First-principles data

- Pt2SnSSe5 [P3m1], neutral selenium-on-platinum antisite (next to 6 Se), 36-atom cell, from the pure elements: SCAN+rVV10 (remark: doubtful: it includes the strain energy of another functional's geometry) formation energy 2.26 eV
- IrSbTe [P213]: PET-MAD-S 1.6 (machine-learned potential) volume 22.5 Å³ per atom
- RbCl [R3m], sulfur substituting for chlorine (site 2 of 2), 1 in 14: r2SCAN+D4 substitution energy 3.40 eV
- Cr [Im-3m], (311) surface, 4.7 Å film: DFT-r2SCAN (remark: doubtful) work function 3.79 eV; vs experiment: Cr (α, bcc, Im-3m): work function = 4.5 eV
- TaIrSi [Pnma], (001) surface, 7.3 Å film: HSE12s theoretical band gap 0.00 eV
- Ga4Au4Pd3NiPt4 [I4mm]: r2SCAN+rVV10 (remark: doubtful: it includes the strain energy of another functional's geometry) formation energy -0.39 eV per atom
- BiCuCa [P4/nmm], tin substituting for bismuth, 1 in 8: DFT-PBEsol substitution energy -0.10 eV
- Sr4Ga2SiGeN2 [Pm]: PBEsol+D3(BJ) theoretical band gap 0.00 eV